Computed values

* Li2FeO3 in Cmc21: DFT-PBEsol (remark: doubtful: the gap is so narrow that the bands may be inverted) directionally averaged hole effective mass (harmonic mean) 4.083 m0
* orthorhombic HfO2 in Pca21, 7.5 GPa: DFT-r2SCAN directionally averaged hole effective mass (harmonic mean) 1.979 m0
* GaSc3O6 in R3, +2% biaxial strain in the (0001) plane, other dimensions held: r2SCAN+rVV10 directionally averaged hole effective mass (harmonic mean) 1.231 m0
* trigonal ordered Mg0.375Zn0.625O in P3m1, +1% (11-20) biaxial strain: DFT-PBEsol directionally averaged hole effective mass (harmonic mean) 0.748 m0, E_strained − E_unstrained 1.238 meV/atom, direction-averaged in-plane stress σip (positive for tension) 1.832 GPa